- SiBrCl₂ in C2/m, #12: DD-RSH-CAM with spin-orbit coupling theoretical E_g 7.66 eV
- BiCoTi in F4̄3m, #216: r2SCAN+DMFT at 600 K with a fixed double counting, paramagnetic equal-time local moment from DMFT 1.575 μB
- Sr2LuOsO6 in P21/c: r2SCAN mass density 7.86 g/cm^3, E_compound − E_competing phases -73 meV per atom, cohesive energy 6.07 eV atom⁻¹
- ZnNbTi₂(110) surface in F4̄3m, #216: r2SCAN work function Φ 3.64 eV